Simulation summary

* In₃Ga₂N₅ (space group Imm2): r²SCAN enthalpy of formation -0.3 eV/atom
* HgZn₇S₄Se₄ (space group P3m1): LDA (remark: doubtful: it includes the strain energy of another functional's geometry) enthalpy of formation -0.7 eV/atom
* HfZrSn₂Te₈ (space group I4̄m2): GAM enthalpy of formation 0.0 eV/atom
* Cd₂ZnSeTe₂ (space group P3m1): PET-OMAD-S (machine-learned potential) enthalpy of formation -0.4 eV/atom
* Mg₄SSe₃ (space group Amm2): GGA-PBEsol enthalpy of formation -1.3 eV/atom
* BaIn₂Se₄ (space group I422): rev-vdW-DF2 (remark: doubtful: it includes the strain energy of another functional's geometry) enthalpy of formation -1.0 eV/atom
* BeZnTeSe (space group P1): MACE-MPA-0 (machine-learned potential) enthalpy of formation -0.5 eV/atom
* Rb3Ag2AuCl6 (space group C2/m): BEEF-vdW enthalpy of formation -1.3 eV/atom
* CsRbK2ZnSb2 (space group R3m): r2SCAN+D4 (remark: doubtful: it includes the strain energy of another functional's geometry) enthalpy of formation -0.5 eV/atom
* In₂Ga₃As₄Sb (space group I4̄m2): GGA-PBEsol enthalpy of formation -0.2 eV/atom
* MgIn2 (space group Cmmm): SevenNet-0 (machine-learned potential) enthalpy of formation -0.1 eV/atom
* CaRu₂Ga₃ (space group P6/mmm): r²SCAN enthalpy of formation -0.4 eV/atom